Calculated properties

Fe (100) covered by orthorhombic SrZrO3 (010)
functional: r²SCAN+rVV10
remark: it rests on a soft mode; an idealized interface; this method failed its lab check
inverse interface capacitance with relaxed ions: -1.1 m²/F
added equivalent oxide thickness with relaxed ions: -0.4 Å

TiC (100) covered by AlN (10-10)
functional: r²SCAN+rVV10
remark: an idealized interface; this method failed its lab check
inverse interface capacitance with relaxed ions: -0.8 m²/F
added equivalent oxide thickness with relaxed ions: -0.3 Å

SrRuO3 (100) covered by YScO3 (001)
functional: r²SCAN+rVV10
remark: an idealized interface; this method failed its lab check
inverse interface capacitance with relaxed ions: 0.9 m²/F
added equivalent oxide thickness with relaxed ions: 0.3 Å

P21/c HfO2(11-1) on Fm-3m ZrN(100)
functional: r²SCAN+rVV10
remark: an idealized interface; this method failed its lab check
inverse interface capacitance with relaxed ions: 0.0 m²/F
added equivalent oxide thickness with relaxed ions: 0.0 Å

VN (100) covered by monoclinic Al2O3 (100)
functional: r²SCAN+rVV10
remark: an idealized interface; this method failed its lab check
inverse interface capacitance with relaxed ions: 1.0 m²/F
added equivalent oxide thickness with relaxed ions: 0.4 Å

hexagonal Co (0001) covered by hexagonal BN (0001)
functional: r²SCAN+rVV10
remark: an idealized interface; this method failed its lab check
inverse interface capacitance with relaxed ions: -6.0 m²/F
added equivalent oxide thickness with relaxed ions: -2.1 Å

P42/nmc ZrO2(101) on Pm-3m NiAl(111)
functional: r²SCAN+rVV10
remark: it rests on a soft mode; an idealized interface; this method failed its lab check
inverse interface capacitance with relaxed ions: -0.3 m²/F
added equivalent oxide thickness with relaxed ions: -0.1 Å

P4/nmm LaOF(001) on Pm-3m RuAl(100)
functional: r²SCAN+rVV10
remark: an idealized interface; this method failed its lab check
inverse interface capacitance with relaxed ions: 0.2 m²/F
added equivalent oxide thickness with relaxed ions: 0.1 Å

Nb (110) covered by monoclinic Al2O3 (100)
functional: r²SCAN+rVV10
remark: an idealized interface; this method failed its lab check
inverse interface capacitance with relaxed ions: -0.6 m²/F
added equivalent oxide thickness with relaxed ions: -0.2 Å

P4/nmm LaOCl(001) on I41/amd Mo2N(001)
functional: r²SCAN+rVV10
remark: an idealized interface; this method failed its lab check
inverse interface capacitance with relaxed ions: -1.3 m²/F
added equivalent oxide thickness with relaxed ions: -0.4 Å

bcc W (100) covered by Zr3GeO8 (001)
functional: r²SCAN+rVV10
remark: an idealized interface; this method failed its lab check
inverse interface capacitance with relaxed ions: -0.1 m²/F
added equivalent oxide thickness with relaxed ions: 0.0 Å

Fe (110) covered by BaF2 (110)
functional: r²SCAN+rVV10
remark: an idealized interface; this method failed its lab check
inverse interface capacitance with relaxed ions: -1.6 m²/F
added equivalent oxide thickness with relaxed ions: -0.6 Å

IrO2 (100) covered by SrTiO3 (110) (distorted by relaxation)
functional: r²SCAN+rVV10
remark: it rests on a soft mode; an idealized interface; this method failed its lab check
inverse interface capacitance with relaxed ions: 2.1 m²/F
added equivalent oxide thickness with relaxed ions: 0.7 Å

Pnma YF3(010) on P42/mnm IrO2(100)
functional: r²SCAN+rVV10
remark: an idealized interface; this method failed its lab check
inverse interface capacitance with relaxed ions: 1.0 m²/F
added equivalent oxide thickness with relaxed ions: 0.4 Å

graphene covered by tetragonal ZrO2 (101)
functional: r²SCAN+rVV10
remark: it rests on a soft mode; an idealized interface; this method failed its lab check
inverse interface capacitance with relaxed ions: 10.7 m²/F
added equivalent oxide thickness with relaxed ions: 3.7 Å

Pmc21 AlGaN2(010) on Fm-3m TaN(100)
functional: r²SCAN+rVV10
remark: an idealized interface; this method failed its lab check
inverse interface capacitance with relaxed ions: -0.5 m²/F
added equivalent oxide thickness with relaxed ions: -0.2 Å

TiAl (001) covered by rhombohedral LaAlO3 (01-12), which rearranged
functional: r²SCAN+rVV10
remark: an idealized interface; this method failed its lab check
inverse interface capacitance with relaxed ions: 0.9 m²/F
added equivalent oxide thickness with relaxed ions: 0.3 Å

TaC (100) covered by monoclinic HfZrO4 (001)
functional: r²SCAN+rVV10
remark: an idealized interface; this method failed its lab check
inverse interface capacitance with relaxed ions: 0.1 m²/F
added equivalent oxide thickness with relaxed ions: 0.0 Å

TiN (100) covered by YAlO3 (001)
functional: r²SCAN+rVV10
remark: an idealized interface; this method failed its lab check
inverse interface capacitance with relaxed ions: -5.0 m²/F
added equivalent oxide thickness with relaxed ions: -1.7 Å

FeCo (110) covered by c-BN (110)
functional: r²SCAN+rVV10
remark: an idealized interface; this method failed its lab check
inverse interface capacitance with relaxed ions: -1.6 m²/F
added equivalent oxide thickness with relaxed ions: -0.6 Å

tetragonal MoO2 (001) covered by MgO (100)
functional: r²SCAN+rVV10
remark: an idealized interface; this method failed its lab check
inverse interface capacitance with relaxed ions: -2.5 m²/F
added equivalent oxide thickness with relaxed ions: -0.8 Å

RuAl (110) covered by Y2O3 (110)
functional: r²SCAN+rVV10
remark: an idealized interface; this method failed its lab check
inverse interface capacitance with relaxed ions: 0.0 m²/F
added equivalent oxide thickness with relaxed ions: 0.0 Å

cubic TaN (100) covered by YF3 (010)
functional: r²SCAN+rVV10
remark: an idealized interface; this method failed its lab check
inverse interface capacitance with relaxed ions: -1.0 m²/F
added equivalent oxide thickness with relaxed ions: -0.4 Å

Ni (100) covered by LiTaO3 (11-20)
functional: r²SCAN+rVV10
remark: it rests on a soft mode; an idealized interface; this method failed its lab check
inverse interface capacitance with relaxed ions: -0.3 m²/F
added equivalent oxide thickness with relaxed ions: -0.1 Å